Crystal	Space group	Theory	Result
Bi2CdHfO6	R3	HSE06 with spin-orbit coupling	HSE06 spin splitting at the conduction band minimum 261 meV
AuSbTe	C2/c, monoclinic	HSE06 with spin-orbit coupling	HSE06 spin splitting at the conduction band minimum 0.000 meV; HSE06+SOC band gap 0.46 eV; VB-edge spin splitting Δv from HSE06 0.000 meV; HSE06 Rashba coefficient αR at the CBM 0.00 eV Å; Rashba parameter at the valence band maximum (HSE06) 0.00 eV Å; HSE06+SOC band gap indirectness (E_dir − Eg) 0.37 eV